Simulation summary

Hf8BN3O4 (R-3m) by GGA-PBEsol -> mean atomic volume 11.7 Å^3/atom